First-principles data

Task: estimate the DD-PBE0 on HSE06 geometries result for a vacancy–Mg defect pair (VO–MgSi) in α-quartz SiO2 (charge -1, spin 1/2, about C1 symmetry, nucleus: O with 2 Si at 1.61 Å, 1.61 Å from the atom with the most spin).
Answer: isotropic ¹⁷O HFCC -80.4 MHz, ¹⁷O anisotropic HFCC A_aniso (A∥ = A_iso + 2A_aniso) -7.95 MHz, eQV_zz/h at the ¹⁷O nucleus -5.60 MHz and local spin population from Voronoi analysis 0.053 electrons

Q: What does DD-PBE0 on HSE06 geometries give for a vacancy–La defect pair (VO–LaHf) in monoclinic HfO2 (charge -2, spin 1/2, on the O site with 3 Hf at a mean 2.08 Å, about C1 symmetry, nucleus: O with 3 Hf at 2.05 to 2.10 Å, 3.7 Å from the atom with the most spin)?
A: The isotropic ¹⁷O HFCC is -20.7 MHz, the ¹⁷O anisotropic HFCC A_aniso (A∥ = A_iso + 2A_aniso) is -3.95 MHz, the eQV_zz/h at the ¹⁷O nucleus is 1.01 MHz and the local spin population from Voronoi analysis is 0.057 electrons.

Task: estimate the DD-PBE0 on HSE06 geometries result for Fe on Al's site in alpha-Al2O3 (R-3c) (charge +2, spin 3/2, about C3 symmetry, nucleus: O with 1 Fe at 1.80 Å and 3 Al at 1.93 to 2.13 Å, 1.8 Å from the atom with the most spin, mean of 3 alike).
Answer: isotropic ¹⁷O HFCC -7.34 MHz, ¹⁷O anisotropic HFCC A_aniso (A∥ = A_iso + 2A_aniso) 7.21 MHz, eQV_zz/h at the ¹⁷O nucleus -6.51 MHz and local spin population from Voronoi analysis 0.043 electrons

Task: estimate the HSE06 result for Co on Zn's site in wurtzite ZnO (P63mc) (charge +1, spin 2, about Cs symmetry, nucleus: O with 4 Zn at 1.96 to 2.00 Å, 3.2 Å from the atom with the most spin).
Answer: isotropic ¹⁷O HFCC 0.68 MHz, ¹⁷O anisotropic HFCC A_aniso (A∥ = A_iso + 2A_aniso) -0.22 MHz, eQV_zz/h at the ¹⁷O nucleus 0.22 MHz, η_Q 0.62, local spin population from Voronoi analysis -0.001 electrons and integrated p spin density inside the atomic PAW sphere -0.001 electrons